{"formula": "body-centered cubic Pd", "xc": "WC", "density of states within about 0.2 eV of the Fermi energy [states/eV per atom]": 1.234, "Fermi-surface average of vF [10⁵ m/s]": 4.967}
{"formula": "Mn2FeAl2B2", "sg": "Cmmm", "xc": "r2SCAN meta-GGA", "remark": "doubtful: it includes the strain energy of another functional's geometry", "formation energy [eV per atom]": -0.32}